Simulation summary

At the DFT (r2SCAN) level, neutral copper on the rhodium site (CuRh) in tetragonal MoRh$_2$Cu (I4/mmm, No. 139) (cell size N$_{atoms}$ = 32) shows an average outward relaxation of the first-neighbor shell around the defect of -0.013 Å and a maximum change in position of a host atom of 0.046 Å. According to hybrid DFT (HSE06), a neutral Al-on-Nb antisite (site 2 of 5) in Nb12Al3Sn (Pmmm) (32-atom cell) has a DOS near E$_F$ (about ±0.4 eV) of 0.794 states/eV per atom. At the DFT-PBEsol level, S substituting for B (site 2 of 2) in β-MoB2 (R-3m) (1 in 16) shows a DOS near E$_F$ (about ±0.4 eV) of 0.283 states/eV per atom. According to DFT-PBEsol, tetragonal AgCu$_2$SbTe$_4$ (I$\bar{4}$2m, No. 121) has a DOS near E$_F$ (about ±0.4 eV) of 0.362 states/eV per atom.